First-principles data

crystal	case	method	remark	lattice constant a [Å]	lattice constant c [Å]
Be/Zr co-substituted wurtzite GaN with cation-site fractions of 16.7% Be and 16.7% Zr	relaxed lattice parameters and positions (zero stress), one Ga₃₂Be₈Zr₈N₄₈ SQS, no configurational averaging	r2SCAN	not checked against measurements	3.214	5.092
wurtzite Al0.67Sc0.33N with La on 16.7% of the cation sites	(0001) film at -2% biaxial strain, one quasi-random Al24Sc16La8N48 cell	PBEsol	not checked against measurements	3.351	5.267